DFT-LDA gives ordered PbSnSTe$_{0.5}$Se$_{0.5}$ [No. 123] an energy of mixing ΔE$_{mix}$ (reference states: PbSnSSe and PbSnSTe, both in space group P4/mmm) of 12.92 meV per atom.